{"compound": "thermal ALD of Ir on Ir(111) from IrCl3, then HCHO", "system": "doses: 10 Pa for 2 s then 100 Pa for 10 s, with 5 s purges", "method": "a mean-field microkinetic model on optB88-vdW//rev-vdW-DF2 (worse than guessing on published processes)", "remark": "this model missed its lab check; unlimited, CVD-like growth from an endless supply of gas, with solid C favoured", "net Ir growth per cycle at 400 °C [atoms/nm²]": 1400}